Fe2VAl [Cmcm]; r2SCAN meta-GGA; total magnetic moment per atom: 0.00 μB per atom
L21 Ni2ZrAl; r2SCAN meta-GGA; total magnetic moment per atom: 0.00 μB per atom
Tb3ScS6 [R3]; r2SCAN meta-GGA (remark: 4f moments left out); total magnetic moment per atom: 0.00 μB per atom
NaCo3O6 [C2/m, #12]; r2SCAN meta-GGA; total magnetic moment per atom: 0.00 μB per atom
KTcCl6 [I-4, #82]; r2SCAN+rVV10; total magnetic moment per atom: 0.25 μB per atom
Ta3I7 [C2/m, #12]; r2SCAN+rVV10; total magnetic moment per atom: 0.00 μB per atom
LiMnRe3O12 [Pm]; PBE+U; total magnetic moment per atom: 0.00 μB per atom
ScNi5 [P6/mmm, #191]; GGA-PBE; total magnetic moment per atom: 0.25 μB per atom
NaFe4Au3O12 [Cc, #9]; r2SCAN meta-GGA; total magnetic moment per atom: 0.00 μB per atom
Fe5(OH)3F7 [P1, #1]; r2SCAN+U; total magnetic moment per atom: 0.22 μB per atom
NaBeBO3 [P21/c, #14]; r2SCAN+rVV10; total magnetic moment per atom: 0.00 μB per atom
Tl4GeS4 [Cc]; r2SCAN meta-GGA; total magnetic moment per atom: 0.00 μB per atom